First-principles data

compound & space group & method & cell volume per atom [Å3/atom] \\
\hline
orthorhombic perovskite CaCoO3 & Pnma, #62 & r2SCAN meta-GGA & 10.5 \\
rhombohedral AsP3S4 & R3m, #160 & r2SCAN+D4 & 27.9 \\